Calculated properties

RuTeS (space group P213), (302) surface by r2SCAN+rVV10 (remark: may be polar) => surface energy 1.5 J/m2
Zr2GeSeS4(10-2) surface (space group P21/m) by DFT-r2SCAN => surface energy 0.1 J/m2
Ta2Zn4O9(10-12) surface (space group P-3c1) by DFT-r2SCAN => surface energy 1.0 J/m2
cuprite Cu2O(110) surface by r2SCAN+U+rVV10 => surface energy 1.1 J/m2
Co3Ti2Si(20-21) surface (space group P63/mmc) by DFT-r2SCAN => surface energy 2.6 J/m2
GaCo3FeTi2Ge(101) surface (space group P4/nmm) by DFT-r2SCAN => surface energy 2.5 J/m2
Ti3Pd2C2 (space group R-3m), (0001) surface by DFT-r2SCAN => surface energy 1.0 J/m2
HgBeTe2 (space group I-42d), (110) surface by r2SCAN+rVV10 => surface energy 0.4 J/m2
Ru2Ni8PrLa(010) surface (space group Pmmm) by DFT-r2SCAN => surface energy 1.9 J/m2
CuPt-type In0.5Ga0.5As(10-14) surface by r2SCAN+rVV10 => surface energy 0.9 J/m2
wadsleyite (Mg2SiO4) (space group Imma), (120) surface by DFT-r2SCAN => surface energy 1.7 J/m2
epsilon-Fe2N-type V2C(2-1-12) surface by DFT-r2SCAN => surface energy 3.3 J/m2
LiCuZnTe2 (space group P-4m2), (100) surface by DFT-r2SCAN => surface energy 0.3 J/m2
Li3Zn4NbS8 (space group P-4), (110) surface by DFT-r2SCAN => surface energy 0.4 J/m2
Ti6PoS14(0001) surface (space group R-3) by r2SCAN+rVV10 => surface energy 0.1 J/m2
Bi5Lu3O12(321) surface (space group I-43m) by DFT-r2SCAN (remark: may be polar) => surface energy 0.9 J/m2
Ta3TiLiN5(510) surface (space group Cmcm) by DFT-r2SCAN => surface energy 2.3 J/m2
Ni2WTa3N(211) surface (space group I41/amd), non-spin-polarized by DFT-r2SCAN => surface energy 3.1 J/m2
Al7ZnAs8(311) surface (space group F-43m) by DFT-r2SCAN => surface energy 0.9 J/m2
ZnKP(11-24) surface (space group P63/mmc) by DFT-r2SCAN => surface energy 0.5 J/m2
La3GeTe2(103) surface (space group Fddd) by r2SCAN+rVV10 => surface energy 0.7 J/m2
Mg4AgP3 (space group Imm2), (100) surface by DFT-r2SCAN => surface energy 0.8 J/m2
Nb11Mo6ReO48 (space group P1), (010) surface by DFT-r2SCAN => surface energy 0.5 J/m2
MnVP(10-11) surface (space group P-62m) by r2SCAN+rVV10 => surface energy 2.3 J/m2
SnMg7Ag2Te10(201) surface (space group P2) by r2SCAN+rVV10 (remark: may be polar) => surface energy 0.5 J/m2
Rh8Fe15B6(100) surface (space group Fm-3m) by DFT-r2SCAN => surface energy 2.4 J/m2
Zr2CN(20-21) surface (space group P63/mmc) by DFT-r2SCAN => surface energy 2.0 J/m2
NaCa3Mn4HSi8O23 (space group P1), (1-10) surface by r2SCAN+U => surface energy 0.8 J/m2
VTi4C4N(001) surface (space group I4/m) by DFT-r2SCAN => surface energy 1.5 J/m2
LuHf2N2 (space group R-3m), (01-18) surface by DFT-r2SCAN => surface energy 1.9 J/m2
Ta2SrN2(0001) surface (space group R-3m) by DFT-r2SCAN => surface energy 1.0 J/m2
Ta7N9(01-11) surface (space group P321) by DFT-r2SCAN => surface energy 2.1 J/m2